Formula & Space group & System & Method & Work function [eV] & experiment \\
\hline
GdAlNb2O6 & C2 & (10-2) surface & r2SCAN meta-GGA & 3.82 & - \\
BaAg$_9$ & P$\bar{3}$1m, No. 162 & (11$\bar{2}$2) slab & r2SCAN meta-GGA & 3.59 & - \\
VMo2C2 & R-3m & (01-15) surface & r2SCAN meta-GGA & 4.45 & - \\
TiCuGe & Pnma, No. 62 & (013) slab & r2SCAN+rVV10 & 4.40 & - \\
CrB-type TaB & - & (150) slab & r2SCAN meta-GGA & 4.62 & TaB (Cmcm): work function = 2.9 eV \\
MgInGa2 & P4/mmm & (221) surface & r2SCAN meta-GGA & 3.92 & - \\
Li2InAl & Pmma & (112) surface & r2SCAN meta-GGA & 4.04 & - \\
LuHfPt$_2$Sn$_2$ & I$\bar{4}$2d, No. 122 & (110) slab & r2SCAN meta-GGA & 4.15 & - \\
Co$_7$Ni$_8$Ga & P4/mmm, No. 123 & (114) slab & r2SCAN meta-GGA & 4.91 & - \\
MgTi$_4$O$_3$ & R$\bar{3}$m, No. 166 & (01$\bar{1}$8) slab & r2SCAN meta-GGA & 3.08 & - \\
Sc$_2$SbTe & R$\bar{3}$m, No. 166 & (10$\bar{1}$4) slab & r2SCAN+rVV10 & 3.55 & - \\
ScTiPd$_6$ & Fm$\bar{3}$m, No. 225 & (110) slab & r2SCAN meta-GGA & 4.19 & - \\
Zr$_3$Se$_4$ & Cmmm, No. 65 & (201) slab & r2SCAN meta-GGA & 3.68 & - \\
Cs$_3$Ag$_2$ & C2/m, No. 12 & (001) slab & DFT (PBEsol) & 2.10 & - \\
Hf$_2$TiNbN$_4$ & R$\bar{3}$m, No. 166 & (01$\bar{1}$5) slab & r2SCAN meta-GGA & 2.86 & - \\
Rh$_2$Te & Pnma, No. 62 & (112) slab & DFT (PBEsol) & 4.55 & - \\